Computed values

With GAM, we obtain for Zr3N2 (R-3c) a density of states N(E) averaged over approximately E$_{F}$ ± 0.2 eV of 0.429 states/eV per atom.